Task: estimate the DFT-r2SCAN result for trigonal Al₃NPAs in P3m1, trigonal (remark: without LO-TO splitting).
Answer: highest Γ-point phonon frequency 691 cm^-1

Task: estimate the DFT-PBEsol result for hexagonal Ti₂PdN in P6₃/mmc, hexagonal (remark: without LO-TO splitting).
Answer: highest Γ-point phonon frequency 603 cm^-1

Task: estimate the r2SCAN+D3(BJ) result for HOF in P212121 (remark: without LO-TO splitting).
Answer: highest Γ-point phonon frequency 3416 cm^-1

Q: What does DFT-r2SCAN give for NiSi2 in Fm-3m (+3.6% biaxial strain in the (111) plane) (remark: without LO-TO splitting)?
A: The highest Γ-point phonon frequency is 332 cm^-1.

Q: What does SevenNet-l3i5 (machine-learned potential) give for trigonal Mn₂Co in P3̄m1, trigonal (remark: doubtful; without LO-TO splitting)?
A: The highest Γ-point phonon frequency is 310 cm^-1.

Q: What does r2SCAN+D3(BJ)-ATM give for tetragonal Fr₂K₂OBr₂ in I4/mmm, tetragonal (keeping the Fr₂K₂OI₂ lattice) (remark: without LO-TO splitting)?
A: The highest Γ-point phonon frequency is 266 cm^-1.

Task: estimate the PET-OMAD-S (machine-learned potential) result for CdHgZn2Se4 in P-42m (on the lattice of CdHgZn2S4) (remark: without LO-TO splitting).
Answer: highest Γ-point phonon frequency 272 cm^-1

Task: estimate the DFT-PBEsol result for tetragonal ordered In₀.₄Ga₀.₆As₀.₈P₀.₂ in I4̄m2, tetragonal (remark: without LO-TO splitting).
Answer: highest Γ-point phonon frequency 325 cm^-1

Task: estimate the DFT-r2SCAN result for Zr2CoNi in P21/m (+1% biaxial strain in the (001) plane) (remark: without LO-TO splitting).
Answer: highest Γ-point phonon frequency 216 cm^-1

Q: What does DFT-r2SCAN give for cubic W₂MoRu in Fm3̄m, cubic (remark: without LO-TO splitting)?
A: The highest Γ-point phonon frequency is 228 cm^-1.

Task: estimate the DFT-r2SCAN result for cubic MgScRhSn in F4̄3m, cubic (remark: without LO-TO splitting).
Answer: highest Γ-point phonon frequency 253 cm^-1

Q: What does DFT-r2SCAN give for Ru3Si in Fm-3m (remark: without LO-TO splitting)?
A: The highest Γ-point phonon frequency is 247 cm^-1.

Task: estimate the DFT-HSE06 result for rhombohedral SrSc₂HfO₆ in R3, rhombohedral (remark: without LO-TO splitting).
Answer: highest Γ-point phonon frequency 685 cm^-1

Q: What does MACE-MPA-0 (machine-learned potential) give for rhombohedral ordered Mg₀.₂₅Zn₀.₇₅S₀.₅Se₀.₅ in R3̄m, rhombohedral (remark: without LO-TO splitting)?
A: The highest Γ-point phonon frequency is 301 cm^-1.

Task: estimate the DFT-PBEsol result for rhombohedral Y₂B in R3̄m, rhombohedral (keeping the Y₂C lattice) (remark: without LO-TO splitting).
Answer: highest Γ-point phonon frequency 451 cm^-1

Task: estimate the HSE06+D3(BJ) result for 2H-TaSe2 in P63/mmc (-1.6% uniaxial strain along [1-100]) (remark: without LO-TO splitting).
Answer: highest Γ-point phonon frequency 288 cm^-1